First-principles data

## copper magnesium selenide (CuMg2Se3) (P6_3/mcm, #193)
r²SCAN results
elastic stiffness C11: 104 GPa
elastic stiffness C12: 65.0 GPa
elastic stiffness C13: 33.1 GPa
elastic stiffness C33: 96.4 GPa
elastic stiffness C44: 18.1 GPa

## titanium tungsten phosphide (TiW3P4) (Pm, #6)
r²SCAN results
elastic stiffness C46: 1.0 GPa

## Y2TeS (R3m)
r2SCAN+rVV10 results
elastic stiffness C11: 135 GPa
elastic stiffness C12: 44.1 GPa
elastic stiffness C13: 59.2 GPa
elastic stiffness C33: 149 GPa
elastic stiffness C44: 65.8 GPa
elastic stiffness C14: -10.3 GPa

## platinum antimonide (Pt7Sb) (Fm-3m, #225)
r²SCAN results
elastic stiffness C11: 273 GPa
elastic stiffness C12: 222 GPa
elastic stiffness C44: 39.7 GPa

## bismuth magnesium ruthenium oxide (BiMgRuO6) (P-31c, #163)
r²SCAN results
elastic stiffness C11: 261 GPa
elastic stiffness C12: 119 GPa
elastic stiffness C13: 71.5 GPa
elastic stiffness C33: 132 GPa
elastic stiffness C44: 57.1 GPa
elastic stiffness C15: -12.3 GPa

## CaY3Rh8 (R3m)
r²SCAN results
elastic stiffness C11: 253 GPa
elastic stiffness C12: 118 GPa
elastic stiffness C13: 107 GPa
elastic stiffness C33: 264 GPa
elastic stiffness C44: 57.7 GPa
elastic stiffness C14: -14.3 GPa

## Y6SiSe3S2 (C2/m, #12)
r²SCAN results
elastic stiffness C46: 23.7 GPa

## intermetallic Co7Al3 (C2/m, #12)
r²SCAN results
elastic stiffness C11: 308 GPa
elastic stiffness C12: 125 GPa
elastic stiffness C13: 108 GPa
elastic stiffness C22: 351 GPa
elastic stiffness C23: 55.1 GPa
elastic stiffness C33: 365 GPa

## AgZnPO4 (P21/c)
r²SCAN results
elastic stiffness C11: 79.6 GPa
elastic stiffness C12: 51.4 GPa
elastic stiffness C13: 53.7 GPa
elastic stiffness C22: 101 GPa
elastic stiffness C23: 69.8 GPa
elastic stiffness C33: 107 GPa

## intermetallic Ti5ZnGa4 (P4/mmm, #123)
r²SCAN results
elastic stiffness C11: 223 GPa
elastic stiffness C12: 59.3 GPa
elastic stiffness C13: 92.2 GPa
elastic stiffness C33: 185 GPa
elastic stiffness C44: 114 GPa
elastic stiffness C66: 51.7 GPa

## PdCu6Au (P-6m2)
r²SCAN results
elastic stiffness C11: 243 GPa
elastic stiffness C12: 144 GPa
elastic stiffness C13: 110 GPa
elastic stiffness C33: 267 GPa
elastic stiffness C44: 38.0 GPa

## C3H4KN3OS3 (P-1)
r2SCAN+rVV10 results
elastic stiffness C44: 9.6 GPa
elastic stiffness C55: 12.6 GPa
elastic stiffness C66: 5.9 GPa
elastic stiffness C14: 0.5 GPa
elastic stiffness C15: 2.7 GPa
elastic stiffness C16: -1.8 GPa